Simulation summary

## am-Al<sub>2</sub>O<sub>3</sub> with a surface OH concentration of 7.2 per nm², C atom (in C10H31N5Ta; bonded to 3 H and N; one of 10 alike) of reacted Ta(NMe2)5 (turned into C10H31N5Ta (with H from the slab, on O)), θ = 0.45 nm⁻²
r²SCAN ΔSCF on r²SCAN+rVV10 geometries results
remark: not checked against measurements; one small patch, and a learned potential made the glass; the surface is metastable, as it has a lower form; other products may be lower
core-level C 1s binding-energy shift (relative to C bonded to 3 H and N in gaseous Ta(NMe2)5): 0.05 eV
initial-state part of the C 1s shift (relative to C bonded to 3 H and N in gaseous Ta(NMe2)5): 0.66 eV
final-state (screening) part of the C 1s shift (relative to C bonded to 3 H and N in gaseous Ta(NMe2)5): -0.61 eV

## gas-phase dissociative electron attachment e⁻ + Mo(NtBu)Cl → MoCl⁻ + NtBu
PBE0-D3(BJ)//ωB97X-D3(BJ) results
remark: not checked against measurements; a ground state's spin is unsure
thermochemical threshold energy at 0 K: 3.35 eV

## extra copper atom in organosilicate glass (SiCOH) with one methyl group per three Si, charge +2, Fermi level at the gap centre, ⟨lowest-energy site⟩ averaged over the simulation cells
r²SCAN results
remark: not checked against measurements; the glass is a bond-switching model
solution energy (against bulk Cu): 5.47 eV
solution energy (against a free Cu atom): 1.57 eV

## adsorption complex of cyclo[CH<sub>2</sub>CH<sub>2</sub>CH<sub>2</sub>CH<sub>2</sub>CH<sub>2</sub>] on the (011) plane of MnP-type RhSi terminated by Si atoms (b the shortest axis, c the longest)
detailed balance with unit sticking on r²SCAN+rVV10//rev-vdW-DF2 results
remark: the same calculation in rev-vdW-DF2 missed its lab check on binding energies
log10 of the desorption rate constant in s⁻¹ (200 °C): 10.5
log10 of the desorption rate constant in s⁻¹ (300 °C): 11.4
log10 of the desorption rate constant in s⁻¹ (400 °C): 12.0

## gas-phase ion-pair formation e⁻ + Si(nBu)F2 → Si(nBu)F⁺ + F⁻ + e⁻
B2GP-PLYP-D3(BJ)//ωB97X-D3(BJ) results
remark: not checked against measurements
thermochemical threshold energy at 0 K: 9.80 eV

## GeCl<sub>2</sub>Br → GeClBr + Cl (gas phase)
B2GP-PLYP-D3(BJ)//ωB97X-D3(BJ) results
remark: not checked against measurements
bond dissociation energy at 0 K: 1.96 eV

## free pair of neutral cobalt and arsenic atoms, unrestricted formalism, lowest electronic state obtained
scalar-relativistic r²SCAN results
expectation value of S² (1.2 Å apart): 2.01
expectation value of S² (1.3 Å apart): 0.00
expectation value of S² (1.4 Å apart): 0.00
expectation value of S² (1.5 Å apart): 0.00
expectation value of S² (1.6 Å apart): 2.10
expectation value of S² (1.8 Å apart): 2.31

## SiHMe3 adsorbed on Ru(0001), with a full layer of H in fcc hollows, molecularly adsorbed at 0.99 per nm²
r²SCAN+rVV10 results
shortest nonbonded distance from adsorbate H to surface Ru: 3.03 Å

## H transfer from adsorbed N<sub>2</sub>H<sub>4</sub> to the surface, leaving adsorbed NH<sub>2</sub>NH, on Ir(111) already bearing 1.2 MeCp ligands per square nanometer, surface cell area 1.61 nm²
rev-vdW-DF2 results
remark: this method missed its lab check on clean surfaces' barriers; the clean surface's cell may differ in width
energy of the transition state less that on the clean surface, both relative to the gas: 0.31 eV

## t-phase HfO<sub>2</sub> (P42/nmc) doped with 6.25% La (cation-site basis) and 3.12% F (anion-site basis), zero stress, one Hf<sub>30</sub>La<sub>2</sub>O<sub>62</sub>F<sub>2</sub> special quasirandom structure (SQS)
HSE06 on r²SCAN+rVV10 geometries results
remark: not checked against measurements
calculated band gap (counting any defect levels): 6.27 eV

## formation of the WO<sub>2</sub>I⁺/I⁻ ion pair in electron collisions with free WO<sub>2</sub>I<sub>2</sub> molecules
PBE0-D3(BJ)//ωB97X-D3(BJ) results
remark: not checked against measurements
thermochemical threshold energy at 0 K: 9.39 eV

## interstitial nickel within the layer of free-standing single-layer 2H-MoSe<sub>2</sub>
rev-vdW-DF2 results
remark: the same atoms are lower as another defect; such values missed their lab check
transition level above valence band (0/-1): 1.59 eV
transition level below conduction band (0/-1): -0.09 eV
transition level relative to the vacuum level (0/-1): -3.95 eV